r²SCAN run on Hf2ZrZn in #99 finished: unscreened free-carrier plasma energy ħω_p = 3.99 eV, minimum unscreened plasma energy over polarizations = 2.86 eV, position of the lowest plasmon resonance = 16.42 eV, plasmonic figure of merit −ε′/ε″ at 633 nm = 0.12, opaque-surface solar absorptance α_sol = 42 %, T_vis of a 10 nm film = 23 %
r²SCAN run on ZrPd2Ag in #59 finished: unscreened free-carrier plasma energy ħω_p = 4.65 eV, minimum unscreened plasma energy over polarizations = 3.61 eV, position of the lowest plasmon resonance = 9.33 eV, opaque-surface solar absorptance α_sol = 46 %, T_vis of a 10 nm film = 22 %, hyperbolic bandwidth = 0.00 eV
r²SCAN run on ScTiCoRu in #216 finished: unscreened free-carrier plasma energy ħω_p = 3.66 eV, position of the lowest plasmon resonance = 14.02 eV, opaque-surface solar absorptance α_sol = 45 %, T_vis of a 10 nm film = 18 %, mean imaginary part of the interband dielectric function from 800 to 2500 nm = 32
r²SCAN run on Mg9In2Bi in #123 finished: unscreened free-carrier plasma energy ħω_p = 6.65 eV, minimum unscreened plasma energy over polarizations = 5.99 eV, position of the lowest plasmon resonance = 11.78 eV, plasmonic figure of merit −ε′/ε″ at 633 nm = 0.95, opaque-surface solar absorptance α_sol = 22 %, T_vis of a 10 nm film = 16 %
r²SCAN run on In2GaSn2 in C2/m finished: unscreened free-carrier plasma energy ħω_p = 8.83 eV, minimum unscreened plasma energy over polarizations = 7.97 eV, position of the lowest plasmon resonance = 12.31 eV, plasmonic figure of merit −ε′/ε″ at 633 nm = 2.1, opaque-surface solar absorptance α_sol = 11 %, T_vis of a 10 nm film = 11 %
r²SCAN run on Ba2Zn3 in #71 finished: unscreened free-carrier plasma energy ħω_p = 3.32 eV, minimum unscreened plasma energy over polarizations = 2.30 eV, position of the lowest plasmon resonance = 9.24 eV, plasmonic figure of merit −ε′/ε″ at 633 nm = 0.58, opaque-surface solar absorptance α_sol = 42 %, T_vis of a 10 nm film = 41 %
r²SCAN run on Ca3Cu2In7 in #166 finished: unscreened free-carrier plasma energy ħω_p = 5.26 eV, minimum unscreened plasma energy over polarizations = 4.11 eV, position of the lowest plasmon resonance = 11.36 eV, plasmonic figure of merit −ε′/ε″ at 633 nm = 0.58, opaque-surface solar absorptance α_sol = 30 %, T_vis of a 10 nm film = 23 %
r²SCAN run on VWRh6 in P4/mmm finished: unscreened free-carrier plasma energy ħω_p = 5.60 eV, position of the lowest plasmon resonance = 9.65 eV, opaque-surface solar absorptance α_sol = 30 %, T_vis of a 10 nm film = 6 %, hyperbolic bandwidth = 0.00 eV, mean imaginary part of the interband dielectric function from 800 to 2500 nm = 60